Computed values

Crystal	Case	Method	Remark	Result
am-Ga2O3	Ga atom (bonded to 4 O at 1.83 to 1.90 Å), defect-free, melt-quenched sample 8	LAK on r²SCAN geometries	such values missed their lab check; a learned potential made the glass	⁷¹Ga NMR quadrupolar coupling parameter C_Q 12.3 MHz
a-InGaZnO (In:Ga:Zn = 1:4:1)	Ga atom (bonded to 4 O at 1.82 to 1.86 Å) (the highest in coupling of 3 such), defect-free, melt-quenched sample 3	r²SCAN with semicore states	such values missed their lab check; a learned potential made the glass	⁷¹Ga NMR quadrupolar coupling parameter C_Q 22.9 MHz
amorphous In-Ga-O with In:Ga = 1:1	Ga atom (bonded to 5 O; 3.82 Å from the defect) at an O vacancy holding one H (charge -1; as H on metal; the missing O was bonded to 1 In and 2 Ga; nearest metals Ga at 1.6 Å, Ga at 1.6 Å, In at 2.3 Å, In at 3.4 Å and Ga at 3.6 Å)	HSE06 on r²SCAN geometries	such values missed their lab check; a learned potential made the glass; metals trap two of the electrons, and in HSE06 such forms are almost never as stable as charge +1	⁷¹Ga NMR quadrupolar coupling parameter C_Q 14.4 MHz
amorphous Ga-Zn-O with Ga:Zn = 1:2	Ga atom (bonded to 4 O; 3.62 Å from the defect) at an O vacancy holding one H (charge -1; as H on metal; the missing O was bonded to 1 Ga and 3 Zn; nearest metals Ga at 1.7 Å, Zn at 1.9 Å, Zn at 2.1 Å, Zn at 2.3 Å and Ga at 3.5 Å)	LAK on r²SCAN geometries	such values missed their lab check; a learned potential made the glass; metals trap two of the electrons, and in HSE06 such forms are almost never as stable as charge +1	⁷¹Ga NMR quadrupolar coupling parameter C_Q 14.0 MHz
a-InGaZnO (In:Ga:Zn = 2:3:1)	Ga atom (bonded to 4 O; 3.49 Å from the defect) at an O vacancy (charge 0; the missing O was bonded to 1 In and 2 Ga; nearest metals Ga at 1.7 Å, Ga at 1.8 Å, In at 2.6 Å, In at 3.2 Å and Zn at 3.5 Å)	LAK on r²SCAN geometries	such values missed their lab check; a learned potential made the glass	⁷¹Ga NMR quadrupolar coupling parameter C_Q 27.2 MHz
amorphous In-Ga-Zn oxide (In:Ga:Zn = 2:1:2)	Ga atom (bonded to 4 O and 1 H; to 4 O without the defect; 2.03 Å from the defect) at interstitial H (charge -1; as H on metal; nearest metals Zn at 1.7 Å, Ga at 2.0 Å, Zn at 2.0 Å, Ga at 3.1 Å and Zn at 3.2 Å)	LAK on r²SCAN geometries	such values missed their lab check; a learned potential made the glass; usually not the lowest form at this charge	⁷¹Ga NMR quadrupolar coupling parameter C_Q -23.7 MHz
amorphous In-Ga-O with In:Ga = 2:1	Ga atom (bonded to 4 O at 1.80 to 1.89 Å) (the higher in coupling of 2 such), defect-free, melt-quenched sample 6	r²SCAN with semicore states	such values missed their lab check; a learned potential made the glass	⁷¹Ga NMR quadrupolar coupling parameter C_Q 23.3 MHz
amorphous In-Ga-Zn oxide (In:Ga:Zn = 3:2:1)	Ga atom (bonded to 5 O; to 4 O without the defect; 3.98 Å from the defect) at an O vacancy holding one H (charge -1; as H on metal; the missing O was bonded to 2 In, 1 Ga and 1 Zn; nearest metals Zn at 1.8 Å, Ga at 2.0 Å, In at 2.2 Å, In at 2.6 Å and In at 3.3 Å)	DFT-r2SCAN	such values missed their lab check; a learned potential made the glass; it may ionize in a larger cell; metals trap two of the electrons, and in HSE06 such forms are almost never as stable as charge +1; includes a lasting rearrangement of the glass	⁷¹Ga NMR quadrupolar coupling parameter C_Q 8.8 MHz; η (EFG) 0.57
amorphous phase of InGaZnO4 (3 K/ps quench)	Ga atom (neighbours O at 1.82, 1.84, 1.88 and 1.89 Å; nearest metal Zn at 3.11 Å; 2.24 Å from the defect) at interstitial H (charge +1; as a hydroxyl; nearest metals Ga at 2.2 Å, Zn at 2.4 Å, Zn at 2.4 Å, Zn at 2.5 Å and In at 2.7 Å)	HSE06 on r²SCAN geometries	such values missed their lab check; a learned potential made the glass	⁷¹Ga NMR quadrupolar coupling parameter C_Q 17.0 MHz; η (EFG) 0.40
amorphous Ga-Zn oxide (Ga:Zn = 5:1)	Ga atom (bonded to 4 O at 1.83 to 1.87 Å) (the 2nd highest in coupling of 3 such), defect-free, quenched sample 4	LAK on r²SCAN geometries	such values missed their lab check; a learned potential made the glass	⁷¹Ga NMR quadrupolar coupling parameter C_Q 12.7 MHz
amorphous In-Ga-O with In:Ga = 1:2	Ga atom (bonded to 4 O; 3.10 Å from the defect) at interstitial H (charge -1; as a hydroxyl; nearest metals Ga at 2.4 Å, Ga at 2.6 Å, In at 2.6 Å, Ga at 2.7 Å and In at 3.0 Å)	LAK on r²SCAN geometries	such values missed their lab check; a learned potential made the glass; metals trap two of the electrons, and in HSE06 such forms are almost never as stable as charge +1	⁷¹Ga NMR quadrupolar coupling parameter C_Q 15.5 MHz
amorphous In-Ga-O with In:Ga = 3:1	Ga atom (neighbours O at 1.82, 1.85 and 1.86 Å; H at 1.56 Å; nearest metal Ga at 3.01 Å; 1.56 Å from the defect) at an O vacancy holding two H (charge +2; as one H on metal and a hydroxyl; the missing O was bonded to 2 In and 2 Ga; nearest metals Ga at 1.8 Å, In at 2.4 Å, Ga at 2.4 Å, In at 2.4 Å and Ga at 3.4 Å)	DFT-r2SCAN	such values missed their lab check; a learned potential made the glass	⁷¹Ga NMR quadrupolar coupling parameter C_Q 16.8 MHz; η (EFG) 0.85
amorphous In-Ga-Zn oxide (In:Ga:Zn = 1:3:6)	Ga atom (bonded to 5 O at 1.90 to 1.98 Å), defect-free, quenched sample 6	LAK on r²SCAN geometries	such values missed their lab check; a learned potential made the glass	⁷¹Ga NMR quadrupolar coupling parameter C_Q 7.5 MHz
a-InGaZnO (In:Ga:Zn = 3:1:1)	Ga atom (bonded to 4 O; 3.70 Å from the defect) at interstitial H (charge -1; as H on metal; nearest metals Zn at 1.6 Å, In at 2.3 Å, In at 2.6 Å, Zn at 3.7 Å and Ga at 3.7 Å)	LAK on r²SCAN geometries	such values missed their lab check; a learned potential made the glass; usually not the lowest form at this charge; includes a lasting rearrangement of the glass	⁷¹Ga NMR quadrupolar coupling parameter C_Q -8.8 MHz
amorphous Ga-Zn-O with Ga:Zn = 2:1	Ga atom (bonded to 4 O at 1.81 to 1.89 Å), defect-free, melt-quenched sample 7	LAK on r²SCAN geometries	such values missed their lab check; a learned potential made the glass	⁷¹Ga NMR quadrupolar coupling parameter C_Q 22.9 MHz
amorphous Ga-Zn oxide (Ga:Zn = 1:1)	Ga atom (bonded to 4 O; 3.14 Å from the defect) at interstitial H (charge -1; as H on metal; nearest metals Zn at 1.7 Å, Zn at 1.8 Å, Ga at 3.0 Å, Ga at 3.1 Å and Ga at 3.1 Å)	DFT-r2SCAN	such values missed their lab check; a learned potential made the glass; usually not the lowest form at this charge; the sign means little, as η is near 1	⁷¹Ga NMR quadrupolar coupling parameter C_Q -18.8 MHz; η (EFG) 0.91
a-InGaZnO (In:Ga:Zn = 1:3:2)	Ga atom (bonded to 4 O; 2.39 Å from the defect) at interstitial H (charge +1; as a hydroxyl; nearest metals Ga at 2.4 Å, In at 2.5 Å, In at 2.5 Å, Zn at 2.7 Å and Ga at 2.9 Å)	LAK on r²SCAN geometries	such values missed their lab check; a learned potential made the glass	⁷¹Ga NMR quadrupolar coupling parameter C_Q 19.1 MHz
amorphous In-Ga-O with In:Ga = 1:5	Ga atom (bonded to 4 O at 1.81 to 1.84 Å), defect-free, melt-quenched sample 3	LAK on r²SCAN geometries	such values missed their lab check; a learned potential made the glass	⁷¹Ga NMR quadrupolar coupling parameter C_Q 15.4 MHz
amorphous Ga-Zn-O with Ga:Zn = 1:5	Ga atom (bonded to 4 O; 3.84 Å from the defect) at interstitial H (charge -1; as a hydroxyl; nearest metals Ga at 2.4 Å, Zn at 2.4 Å, Zn at 2.8 Å, Zn at 3.0 Å and Zn at 3.1 Å)	LAK on r²SCAN geometries	such values missed their lab check; a learned potential made the glass; metals trap two of the electrons, and in HSE06 such forms are almost never as stable as charge +1; includes a lasting rearrangement of the glass	⁷¹Ga NMR quadrupolar coupling parameter C_Q 20.4 MHz